Simulation summary

We ran r2SCAN ΔSCF on the complex formed by Zr at the Hf position and an O vacancy defect (ZrHf–VO) in baddeleyite-type hafnium oxide (charge 0, on the O site with 4 Hf at 2.14 to 2.25 Å, atom: Hf with 6 O at 2.05 to 2.21 Å, 2.1 Å from the defect) (remark: such values missed their lab check, which had only other elements; the frozen core may make Hf's shifts 10 to 20% too large) and found that its Hf 4f core-level binding energy shift from the defect-free crystal is -0.52 eV, its initial-state Hf 4f binding-energy shift with respect to the pristine crystal is -0.11 eV and its final-state contribution to the Hf 4f core-level shift relative to the perfect crystal is -0.41 eV.